Simulation summary

## ScZr6N8 (space group Fm-3m)
r²SCAN results
r2SCAN pairing gap variation over the Fermi surface, with spin-orbit correction if any: 19 %
London magnetic penetration depth of the defect-free crystal (r2SCAN plus any SOC correction): 44 nm
clean-limit coherence length (r2SCAN, with any SOC correction): 478 nm
λep⟨(ħω)²⟩ in r²SCAN, including any correction for spin–orbit coupling: 975 meV²
ω_log (r2SCAN, with any SOC correction): 36.7 meV